At the SOGGA level, Bi substituting for In (site 4 of 5) in In5Ga2Te5Se2 (Cm) (1 in 15) (remark: doubtful: it includes the strain energy of another functional's geometry) shows an energy of substitution of 0.31 eV.
At the HSE06 hybrid DFT level, a S-for-Te substitution (STe) in Hf₅Te₄ (#87) (1 in 12) (remark: doubtful: it includes the strain energy of another functional's geometry) shows an energy of substitution of -0.79 eV.
According to DFT-LDA, a Sn-for-In substitution (SnIn) in Al₂GaInO₆ (#148) (1 in 4) (remark: doubtful: it includes the strain energy of another functional's geometry) has an energy of substitution of 1.74 eV.
According to r2SCAN+rVV10, a Pt-for-Ru substitution (PtRu) in RhRu₃ (#194) (1 in 18) has an energy of substitution of 0.12 eV.
At the r2SCAN meta-GGA level, an I-for-Te substitution (ITe) (next to 3 K, 1 Sc and 2 Y) in ScYK₂Te₄ (#10) (1 in 16) shows an energy of substitution of 0.41 eV.
At the MACE-MPA-0 (machine-learned potential) level, a Si-for-In substitution (SiIn) in fluorite-type In₂Pt (1 in 16) shows an energy of substitution of 0.28 eV.
At the r2SCAN+D3(BJ)-ATM level, Se substituting for O (site 1 of 2) in 9R-BaRuO3 (R-3m) (1 in 18) (remark: doubtful: it includes the strain energy of another functional's geometry) shows an energy of substitution of 3.97 eV.
At the MACE-MPA-0 (machine-learned potential) level, a Na-for-Li substitution (NaLi) in lithium peroxide (#136) (1 in 16) shows an energy of substitution of 1.00 eV.